DFT results

* Sc2TeO6 (space group P321): r2SCAN optical permittivity ε_opt 4.06, frequency of the lowest Γ-point optical mode 116 cm-1, highest phonon frequency at Γ with the non-analytical term correction 795 cm-1, average frequency of the IR-active modes 285 cm-1, minimum eigenvalue of the static dielectric tensor 14.3